Computed values

crystal & symmetry & case & functional & remark & result \\
\hline
Pb2GeBeTe4 & Cmmm & - & GGA-PBEsol & - & DOS within ~0.2 eV of E$_F$ 0.136 states/eV per atom \\
Co5Al4Si & P4/mmm & - & HSE & doubtful & spin polarisation near the Fermi level 12.55 % \\
cubic Cr$_6$InP & No. 200 & - & HSEsol & - & DOS within ~0.2 eV of E$_F$ 0.395 states/eV per atom; polycrystalline shear modulus in the Voigt-Reuss-Hill approximation 104.8 GPa; E$_{Hill}$ 268.2 GPa; stiffness matrix element C11 337.6 GPa; stiffness matrix element C12 136.1 GPa; stiffness matrix element C44 107.5 GPa \\
Nb2AuC & P63/mmc & +3% biaxial strain in the (11-20) plane & vdW-DF-cx & - & DOS within ~0.2 eV of E$_F$ 0.545 states/eV per atom \\
CeNiMg & P-62m & - & SG4 & - & average volume per atom 19.7 Å³ per atom \\
Ir3Ni2 & I4/mmm & on the lattice of Ir3Rh2 & r²SCAN & - & calculated band gap E$_g$ 0.00 eV \\
hexagonal BiC$_2$GaSc$_4$ & No. 187 & - & HSE & - & lowest zone-centre optic mode frequency (negative when imaginary) 52.74 cm⁻¹ \\
ScBiSb2S3Te3 & Pm & - & rev-vdW-DF2 & - & hole effective mass (harmonic mean over directions) 0.397 mₑ; median photon energy hν for optical transitions 2.316 eV \\